Heusler Ru2HfSn in Fm-3m by r2SCANh => cell volume per atom 16.3 Å3/atom
AuI12K5Pb3 in #6 by DFT (r2SCAN) => theoretical energy band gap 2.75 eV
CsCaAlTe3 in Cmcm by hybrid DFT (HSE06) => theoretical smallest direct gap 2.01 eV, theoretical band gap with SOC 1.85 eV
TiRu3O8 in Immm by DFT (r2SCAN) => rigidity modulus 102 GPa, Young's modulus 269 GPa
LiPtSc6I12 in R-3 by r2SCAN+rVV10 => E_f -1.37 eV atom⁻¹
InN2Zr3 in #194, (10-12) slab by DFT (r2SCAN) => vacuum work function 3.26 eV
FeReV6 in #139, (100) slab by DFT (r2SCAN) => vacuum work function 4.68 eV
V32N3 in P2/m, (203) surface by DFT (r2SCAN) => E_surf 2.84 J/m2
Bi2Ge2Zr5 in #64 by DFT (r2SCAN) => theoretical energy band gap 0.00 eV
BrC2HfNb9P7S in #160 by r2SCAN+D4 => magnetic moment 0.00 Bohr magnetons per atom
La3Nb8O24 in #12 by DFT (r2SCAN) => E_f -3.15 eV atom⁻¹
CsMo4N5 in #123 by DFT (r2SCAN) => magnetic moment 0.00 Bohr magnetons per atom